{"compound": "monoclinic HfO2", "space_group": "P21/c", "system": "interstitial Li, charge 0, spin 1/2, about C1 symmetry, nucleus: O with 4 Hf at 2.12 to 2.28 Å, 2.13 Å from the atom with the most spin", "method": "r²SCAN on HSE06 geometries", "remark": "this charge is never the stable one", "quadrupole coupling eQVzz/h of ¹⁷O [MHz]": -0.57, "net spin on the atom (in its Voronoi cell) [electrons]": 0.085}